Calculated properties

With HISS, we obtain for the N_O defect in melt-quenched amorphous InGaZnO4 (quench rate: 270 K/ps) (at an O site originally bonded to Ga at 1.90 Å, Ga at 2.04 Å, In at 2.12 Å, In at 2.30 Å) (remark: a learned potential made the glass; not checked against measurements, and a related check on crystals missed; one site in one model) an energy change on filling the oxygen vacancy from ½N2 (charge 0 before and -1 after, Fermi level at the conduction band edge, negative if favourable) of -0.53 eV and an energy change on filling the oxygen vacancy from ½N2 (charge +2 before and -1 after, Fermi level at the conduction band edge, negative if favourable) of 0.33 eV. Calculations on F occupying the oxygen site in amorphous 4:1:1 In-Ga-Zn oxide (at an O site originally bonded to Zn at 1.96 Å, In at 2.09 Å, In at 2.14 Å, In at 2.20 Å) with r²SCAN (remark: a learned potential made the glass; not checked against measurements; one site in one model) yield an energy change on filling the oxygen vacancy from ½F2 (charge 0 before and +1 after, Fermi level at the conduction band edge, negative if favourable) of -5.08 eV and an energy change on filling the oxygen vacancy from ½F2 (charge +2 before and +1 after, Fermi level at the conduction band edge, negative if favourable) of -4.29 eV.